Crystal  Space group  System  Theory  Work function [eV]
(101)-oriented tetragonal Ag3Pt2 surface  #139  8.3 Å film  r2SCAN+SOC  4.66
(001)-oriented monoclinic Ti6CN3 surface  #11  8.3 Å film  LDA  3.51